Calculated properties

| Compound | Space group | Functional | Result |
|---|---|---|---|
| monoclinic BiGa2Sr | P2_1/m | r2SCAN+rVV10 | 4d-projected local density of states at the Fermi level per eV per strontium atom 0.27; 4s-projected local density of states at the Fermi level per eV per gallium atom 0.049; 4p-projected local density of states at the Fermi level per eV per gallium atom 0.25; 6s-projected local density of states at the Fermi level per eV per bismuth atom 0.050; 6p-projected local density of states at the Fermi level per eV per bismuth atom 0.63 |
| rhombohedral Ti4C2ON | R-3m | r2SCAN meta-GGA | 3d-projected local density of states at the Fermi level per eV per titanium atom 0.71; 2p-projected local density of states at the Fermi level per eV per carbon atom 0.083; 2p-projected local density of states at the Fermi level per eV per oxygen atom 0.11; 2p-projected local density of states at the Fermi level per eV per nitrogen atom 0.14 |
| CuAuSe3 | Pnma | r2SCAN meta-GGA | 3d-projected local density of states at the Fermi level per eV per copper atom 0.28; 5d-projected local density of states at the Fermi level per eV per gold atom 0.14; 4p-projected local density of states at the Fermi level per eV per selenium atom 0.38 |
| orthorhombic CrVB | Pnma | r2SCAN meta-GGA | 3d-projected local density of states at the Fermi level per eV per vanadium atom 0.65; 3d-projected local density of states at the Fermi level per eV per chromium atom 0.54; 2p-projected local density of states at the Fermi level per eV per boron atom 0.051 |
| hexagonal CuThSi | P-6m2 | r2SCAN meta-GGA | 6d-projected local density of states at the Fermi level per eV per thorium atom 1.11; 5f-projected local density of states at the Fermi level per eV per thorium atom 0.19; 3d-projected local density of states at the Fermi level per eV per copper atom 0.11; 3p-projected local density of states at the Fermi level per eV per silicon atom 0.17 |
| rhombohedral Al7Au3Sm | R-3c | r2SCAN meta-GGA | 5d-projected local density of states at the Fermi level per eV per samarium atom 0.29; 5d-projected local density of states at the Fermi level per eV per gold atom 0.036; 3p-projected local density of states at the Fermi level per eV per aluminum atom 0.15 |
| orthorhombic GaPtIrSc | Pmmm | r2SCAN meta-GGA | 3d-projected local density of states at the Fermi level per eV per scandium atom 0.40; 5d-projected local density of states at the Fermi level per eV per iridium atom 0.33; 5d-projected local density of states at the Fermi level per eV per platinum atom 0.15; 4s-projected local density of states at the Fermi level per eV per gallium atom 0.15; 4p-projected local density of states at the Fermi level per eV per gallium atom 0.17 |
| orthorhombic Ag5PdSr6 | Cmmm | r2SCAN meta-GGA | 4d-projected local density of states at the Fermi level per eV per strontium atom 0.97; 4d-projected local density of states at the Fermi level per eV per palladium atom 0.10; 4d-projected local density of states at the Fermi level per eV per silver atom 0.029 |
| orthorhombic AuPt2Mg3GdLa2 | Amm2 | r2SCAN meta-GGA | 5d-projected local density of states at the Fermi level per eV per lanthanum atom 1.13; 4f-projected local density of states at the Fermi level per eV per lanthanum atom 0.13; 5d-projected local density of states at the Fermi level per eV per gadolinium atom 1.07; 4f-projected local density of states at the Fermi level per eV per gadolinium atom 0.061; 5d-projected local density of states at the Fermi level per eV per platinum atom 0.15; 5d-projected local density of states at the Fermi level per eV per gold atom 0.056 |
| orthorhombic IrLaGe2 | Immm | r2SCAN meta-GGA | 5d-projected local density of states at the Fermi level per eV per lanthanum atom 0.47; 4f-projected local density of states at the Fermi level per eV per lanthanum atom 0.073; 5d-projected local density of states at the Fermi level per eV per iridium atom 0.43; 4s-projected local density of states at the Fermi level per eV per germanium atom 0.022; 4p-projected local density of states at the Fermi level per eV per germanium atom 0.28 |
| orthorhombic Mo2Sc3Ge4 | Pnma | r2SCAN meta-GGA | 3d-projected local density of states at the Fermi level per eV per scandium atom 0.76; 4d-projected local density of states at the Fermi level per eV per molybdenum atom 1.06; 4s-projected local density of states at the Fermi level per eV per germanium atom 0.010; 4p-projected local density of states at the Fermi level per eV per germanium atom 0.17 |
| orthorhombic Ni2FeBa2N2 | Cmce | r2SCAN meta-GGA | 5d-projected local density of states at the Fermi level per eV per barium atom 0.32; 3d-projected local density of states at the Fermi level per eV per iron atom 0.13; 3d-projected local density of states at the Fermi level per eV per nickel atom 0.51; 2p-projected local density of states at the Fermi level per eV per nitrogen atom 0.18 |
| cubic Sn3LaBa4O12 | Im-3m | r2SCAN meta-GGA | 5d-projected local density of states at the Fermi level per eV per barium atom 0.043; 5d-projected local density of states at the Fermi level per eV per lanthanum atom 0.003; 4f-projected local density of states at the Fermi level per eV per lanthanum atom 0.014; 5s-projected local density of states at the Fermi level per eV per tin atom 0.001; 5p-projected local density of states at the Fermi level per eV per tin atom 0.005; 2p-projected local density of states at the Fermi level per eV per oxygen atom 0.74 |
| Ti5GaTe2 | I4/mcm | r2SCAN meta-GGA | 3d-projected local density of states at the Fermi level per eV per titanium atom 1.21; 4s-projected local density of states at the Fermi level per eV per gallium atom 0.004; 4p-projected local density of states at the Fermi level per eV per gallium atom 0.13; 5s-projected local density of states at the Fermi level per eV per tellurium atom 0.008; 5p-projected local density of states at the Fermi level per eV per tellurium atom 0.064 |
| Sc6CuC4 | Cmcm | r2SCAN meta-GGA | 3d-projected local density of states at the Fermi level per eV per scandium atom 0.30; 3d-projected local density of states at the Fermi level per eV per copper atom 0.10; 2p-projected local density of states at the Fermi level per eV per carbon atom 0.13 |
| trigonal PtTeS | P3m1 | r2SCAN+rVV10 | 5d-projected local density of states at the Fermi level per eV per platinum atom 0.20; 5s-projected local density of states at the Fermi level per eV per tellurium atom 0.015; 5p-projected local density of states at the Fermi level per eV per tellurium atom 0.26; 3p-projected local density of states at the Fermi level per eV per sulfur atom 0.14 |